DFT results

Within DFT-r2SCAN, ThSnS₃ (space group P2₁/m) is found to have a polycrystalline transverse sound velocity of 2.207 km/s and a ΘD (elastic) of 247.5 K.